Computed values

Crystal  Symmetry  Theory  Result
InGa$_3$Al$_2$P$_6$  P3m1, no. 156  r²SCAN  V/N 21 Å³/atom
YCuS2  P-421m  PET-OMAD-S (machine-learned potential)  ΔE$_f$ -1.4 eV per atom